{"compound": "c-boron nitride", "system": "C replacing B, net spin moment: 0 μB for charge +1, 1 μB for charge 0", "method": "r²SCAN", "remark": "one charge is never the lowest (negative U); such energies were too low in their lab check", "vertical photoionisation energy for electron release from charge state 0 [eV]": 2.38, "vertical emission energy for radiative capture of a hole by the defect in charge state 0 [eV]": 2.61}
{"compound": "polar orthorhombic (Pca21) ZrO2 with Nd on 6.25% of the cation sites and compensating vacancies on 1.56% of the O sites", "system": "(001) film under -2% biaxial strain, one quasirandom Zr30Nd2O63 supercell, lowest of the unconstrained polarization-reversal paths found, 32 f.u. reversed", "method": "HSE06 on r2SCAN+rVV10 geometries", "remark": "not checked against measurements", "switching barrier E_b [meV per formula unit]": 39.4}